Compound & Symmetry & Theory & Remark & Energy relative to the Cmm2 order with 60% unlike pairs [meV/atom] \\
\hline
GeZr2SiO8 & Imm2, no. 44 & r2SCANh & doubtful: it includes the strain energy of another functional's geometry & 6.143 \\